According to HSE06 ΔSCF on r2SCAN+rVV10 geometries, a C atom (in C12H14Hf; bonded to H, 2 C and Hf; one of 8 alike) of the adsorbed product of the step O-Hf(MeCp)2(OMe)* + H → O-Hf(MeCp)2* + MeOH (earlier: Hf(MeCp)2Me(OMe) binds at O-H and loses Me as CH4) on α-cristobalite SiO<sub>2</sub> (101) with silanol number α<sub>OH</sub> = 4.9 nm⁻² (single silanols) (coverage 0.61 per nm²) (remark: not checked against measurements; the product may have lower forms) has a core-level C 1s binding-energy shift (relative to C bonded to H, 2 C and Hf in gaseous Hf(MeCp)2Me(OMe), a mean over 4 such atoms) of -0.14 eV.

According to PBE0-D3(BJ)//ωB97X-D3(BJ), the formation of RhH(GeH3)Cl3 from RhCl3 and GeH4 by gas-phase oxidative addition (remark: the same calculation in ωB97M-V missed its lab check on activation energies; a ground state's spin is unsure; part of the path wasn't followed, so the barrier may be higher) has a transition-state enthalpy at 298 K (relative to the separated reactants, singlet path) of -44.4 kJ/mol.

At the rev-vdW-DF2 level, an ordered monolayer of the amine C8H19N (R-NH2 → RNH2*, R = octyl) on clean titanium (0001) surface (4.49 molecules per nm², 1 per cell) (remark: this kind of calculation missed its lab check; r2SCAN+rVV10's magnetism here may be an artefact; such changes were mostly too negative; without spin, though the layer may be magnetic) shows a change in work function on coating of -2.71 eV.

According to ωB97M-V//ωB97X-D3(BJ), the gas-phase dissociation Zr(OMe)3(OSiMe3) → Zr(OMe)3 + OSiMe3 (remark: not checked against measurements) has a bond dissociation energy at 0 K of 5.68 eV.

According to LAK on r2SCAN geometries, an In atom (bonded to 5 O and 1 H; to 6 O without the defect; 2.04 Å from the defect) at an O vacancy holding one H (charge +1; as H on metal; the missing O was bonded to 4 In; nearest metals In at 2.1 Å, In at 2.2 Å, In at 2.4 Å, In at 2.7 Å and Zn at 3.0 Å) in amorphous 2:1:3 indium-gallium-zinc oxide (remark: such values missed their lab check, which had only other elements; a learned potential made the glass) has a quadrupole coupling C_Q of ¹¹⁵In of -231 MHz.

According to PBEsol with a finer k-mesh on r2SCAN+rVV10 geometries, the short-circuited Ru(0001)/Pca2_1-HfO<sub>2</sub>(111)/Ru(0001) heterostructure (6 cation planes thick, hcp Ru strained to fit the film, abrupt single-domain model, polarization counted from cubic fluorite, with 1/2 F added for each outermost cation at its top interface, polarized away from the top interface) (remark: not checked against measurements; includes any change in the interface's reconstruction) has an energy change from the stoichiometric interface (relative to F2 at 0 K, uncorrected) of -2.96 eV per F added.

At the ωB97M-V/C-PCM//B3LYP-D4 level, the aqueous cleavage of the Si-Si bond of SiH2-SiH2 in the ring SiH2(SiH2)5 (a cluster model of amorphous silicon) by F⁻ (3 further explicit waters, etchant at 1 mol/L, associative path) (remark: this method missed its lab check; the change with temperature is unreliable) shows a log10 of the Eyring rate per bond in s⁻¹ (80 °C, 1 mol/L of etchant) of -1.4.

At the LAK on r2SCAN geometries level, an O atom (neighbours Ga at 1.81 Å (which has 4 O), Ga at 1.86 Å (4 O), In at 2.25 Å (4 O); 2.67 Å from the defect) at an O vacancy holding one H (charge -1; as H on metal; the missing O was bonded to 1 In, 1 Ga and 1 Zn; nearest metals Zn at 1.7 Å, Ga at 1.9 Å, In at 2.6 Å, Ga at 3.0 Å and Ga at 3.4 Å) in amorphous In-Ga-Zn oxide (In:Ga:Zn = 1:2:1) (remark: such values missed their lab check; a learned potential made the glass; it may ionize in a larger cell; metals trap two of the electrons, and in HSE06 such forms are almost never as stable as charge +1) shows a quadrupole coupling C_Q of ¹⁷O of 5.27 MHz and a field-gradient asymmetry η of 0.62.

At the r2SCAN+rVV10//rev-vdW-DF2 level, the reaction (CH3)2NNH2* → CH3N(CH2)NH2* + H* on Rh(111) precovered with 3.0 PF3 per nm² (1.01 nm² cell) (remark: the same calculation in rev-vdW-DF2 missed its lab check on clean surfaces' barriers; the barrier may be too high, as the path starts above the reactants' lowest state; the layer rearranges into a higher form than its reference, and a lower one may exist; any barrier to entering the layer is left out; the slab's lower magnetic state isn't used) shows an energy of the transition state relative to the gas-phase reactant of -1.13 eV.

According to optB88-vdW//rev-vdW-DF2, CH<sub>3</sub>CHNH* dissociation to CH<sub>3</sub>CNH* + H* at the (111) surface of platinum (remark: the same calculation in rev-vdW-DF2 missed its lab check) has an activation barrier from the adsorbed reactant of 0.70 eV and an energy of the transition state relative to the gas-phase reactant of -0.72 eV.

At the HISS level, Ga interstitial near the interface of noncrystalline SiO<sub>2</sub> on noncrystalline InGaZnO<sub>4</sub> (model 2) (0.5 Å into the amorphous InGaZnO4 from interface 2, bonded to 5 O at charge +3, bonded to 1 In + 3 O at charge +1) (remark: one site in one model; shallow levels aren't counted; includes a wider rearrangement of the stack; the defect moves or rebonds away from this site; its depth differs with its charge) shows a stable charge with the Fermi level at the VBM of amorphous InGaZnO4 of 3 e and a stable charge with the Fermi level at the CBM of amorphous InGaZnO4 of 1 e.

At the r2SCAN with semicore states level, a Ga atom (bonded to 4 O at 1.84 to 1.94 Å) in amorphous Ga-Zn oxide (Ga:Zn = 1:1) (defect-free, quenched sample 7) (remark: such values missed their lab check; a learned potential made the glass) shows a quadrupole coupling C_Q of ⁷¹Ga of 27.1 MHz.